DFT results

When the (10-11) surface of La2PtAl6Si4 in R-3m (3.6 Å film) is calculated with DFT (PBEsol) (remark: doubtful), the DOS within ~0.2 eV of E<sub>F</sub> is 0.601 states/eV per atom.
We ran DFT (PBEsol) on PtCo5Al6 in Cmmm and found that its net magnetization is 0.1 Bohr magnetons per atom.
When Cu substituting for Ni in rhombohedral Ru<sub>5</sub>Ni in R32, No. 155 (1-in-4 replacement) is calculated with r2SCAN meta-GGA, the unit-cell edge length a is 4.617 angstrom, the length of lattice vector c is 12.77 angstrom, the average of the 12 shortest interatomic distances from the doping site is 2.657 angstrom and the ΔV<sub>atom</sub>/V<sub>atom</sub> is 0.356 %.
When the (100) surface plane of monoclinic AuAsO<sub>3</sub> in C2/m, No. 12 (9.7-Å-thick slab) is calculated with HSE06 hybrid DFT (remark: doubtful: it includes the strain energy of another functional's geometry), the surface energy per unit area is 0.5 J/m^2.
When a thin film exposing the (010) face of Ti<sub>3</sub>V<sub>2</sub>C<sub>5</sub> (approximately 8 Å thick, with Cr on the outermost Ti sites) is calculated with r2SCAN meta-GGA, the DOS within ~0.2 eV of E<sub>F</sub> is 0.448 states/eV per atom and the degree of spin polarisation around E<sub>F</sub> is 44.90 %.
We ran r2SCAN+D3(BJ)+SOC on a neutral Zr vacancy in ZrPt2Se4Te2 in P3m1 (36-atom cell) and found that its DOS within ~0.4 eV of E<sub>F</sub> is 0.210 states/eV per atom.
When a neutral La antisite on the Ca site in monoclinic CaMg<sub>5</sub>La<sub>2</sub> in C2/m, No. 12 (32-atom simulation cell) is calculated with r2SCAN meta-GGA, the DOS within ~0.4 eV of E<sub>F</sub> is 0.787 states/eV per atom.
We ran HSE06 hybrid DFT on the (100) surface plane of tetragonal Rb<sub>2</sub>MgCl<sub>2</sub>Br<sub>2</sub> in I4/mmm, No. 139 (7.5-Å-thick slab) and found that its surface energy per unit area is 0.2 J/m^2.